DFT results

DFT (PBEsol) run on Rb2PoI6 in I4/m finished: total (electronic + ionic) dielectric constant = 10.3
r2SCAN meta-GGA run on In2LaCs3S6 in Cm finished: total (electronic + ionic) dielectric constant = 14.1
DFT (PBEsol) run on Hg2PbMgS4 in I-42m finished: total (electronic + ionic) dielectric constant = 15.0
DFT (PBEsol) run on CdPbBaO2Cl2 in Cm, fixed SrPbCdO2Cl2 cell finished: total (electronic + ionic) dielectric constant = 12.7